DFT results

## Li2MnAlS4 [P2/m]
r²SCAN results
net magnetization: 0.0 μB/atom

## chromium plutonium sulfide CrPuS<sub>3</sub> [Pnma]
r²SCAN results
net magnetization: 1.0 μB/atom

## Br<sub>2</sub>OPu [Immm]
r2SCAN+rVV10 results
net magnetization: 1.0 μB/atom

## Zr6Au5In [Immm]
r²SCAN results
net magnetization: 0.0 μB/atom